Calculated properties

Calculations on GaAlSb2 (P-4m2) with LDA yield a hole effective mass (harmonic mean over directions) of 0.068 mₑ.
With PBE, we obtain for HfSiO4 (I41/amd) a hole effective mass (harmonic mean over directions) of 2.332 mₑ.